With PBE, we obtain for tetragonal RuRhAl$_{2}$ (P4/mmm) a shear modulus (Hill average) of 113.7 GPa, a Young's modulus (Hill average) of 286.6 GPa, an elastic constant C11 of 350.2 GPa, an elastic constant C12 of 118.9 GPa, an elastic constant C13 of 128.7 GPa and an elastic constant C33 of 340.0 GPa. Calculations on a Nb$_\text{Hf}$ center (site 2 of 2) in tetragonal Hf$_{2}$GeSiO$_{8}$ (I$\bar{4}$) (substituted fraction x = 1/4) with HSE06@PBE yield a calculated widest gap near the Fermi level of 3.028 eV, a calculated gap between filled and empty levels of 2.675 eV, a net spin moment of the cell of 1 μB and a largest spin moment on one atom of 0.747 μB. Calculations on a (100) slab of orthorhombic ruthenium diboride (RuB$_{2}$) (Pmmn) (t$_{film}$ = 5.7 Å) with r2SCAN yield a density of states within about 0.2 eV of the Fermi level of 0.333 states/eV per atom. With PBEsol, we obtain for Pb substituting for Zr (site 2 of 2) in HfZr2TiN4 (P2/m) (1 in 8) a density of states within about 0.4 eV of the Fermi level of 0.346 states/eV per atom. Calculations on a (11$\bar{2}$0) slab of rhombohedral TaNbFe$_{4}$Al$_{2}$ (R$\bar{3}$m) (t$_{film}$ = 10.4 Å) with PBE (remark: doubtful) yield a work function of 4.52 eV. With PBEsol, we obtain for a neutral Al-on-Cu antisite in 2H-CuAlO2 (P63/mmc) (32-atom cell, from the pure elements) a formation energy of -0.53 eV. With r2SCAN, we obtain for the (001) surface of scheelite-type YVO4 (I41/a) (11.1 Å film) an electron affinity of 4.50 eV. With LDA, we obtain for monoclinic Ta$_{2}$NbAl$_{9}$ (C2/m) a lattice constant a of 9.291 Å, a lattice constant b of 3.801 Å, a lattice constant c of 11.39 Å, a density of 6.304 g/cm³, a mean distance to the nearest neighbour of 2.687 Å and a β of the conventional cell of 114.0 °. Calculations on a (10$\bar{1}$0) slab of hexagonal zinc selenide (t$_{film}$ = 10.3 Å) with LDA yield a surface energy of 0.47 J/m². In experiments on ZnSe (F-43m), the surface energy is 0.6 J/m² ((110) face, fracture energy, fracture experiments). With r2SCAN, we obtain for a Bi$_\text{Ge}$ center (site 3 of 3) in monoclinic Ge$_{3}$Si$_{3}$N$_{8}$ (Pm) (substituted fraction x = 1/6) (remark: doubtful: it includes the strain energy of another functional's geometry) a substitution energy of 5.91 eV. Calculations on a (110) slab of tetragonal AgNiCuAl (P4mm) (t$_{film}$ = 8.2 Å) with PET-OMat-S (machine-learned potential) yield a surface energy of 1.29 J/m². Calculations on a P$_\text{Ga}^{0}$ center (next to 1 As and 3 P) in monoclinic In$_{4}$Ga$_{2}$P$_{3}$As$_{3}$ (Cm) (relative to the pure elements, supercell of 36 atoms) with PBEsol yield a formation energy of 2.20 eV. With r2SCAN+rVV10, we obtain for a S$_\text{As}$ center in pyrite-type platinum diarsenide (doped with 6.25% sulfur) a calculated gap between filled and empty levels of 0.000 eV. With r2SCAN, we obtain for an As$_\text{P}$ center (next to 3 Ru and 6 Zr) in hexagonal zirconium ruthenium phosphide (doped with 11.1% arsenic) a lattice constant a of 6.472 Å, a lattice constant c of 3.811 Å, a mean distance from the doped site to its 9 nearest neighbours of 2.697 Å and a change in volume per atom of 0.897 %. With r2SCAN, we obtain for Ni6CuAu5 (Pmm2) (remark: doubtful) a net magnetic moment of 0.31 μB per atom. Calculations on SnSi2CGe2 (Cm) with LDA (remark: doubtful: it includes the strain energy of another functional's geometry) yield a formation energy of 0.36 eV per atom.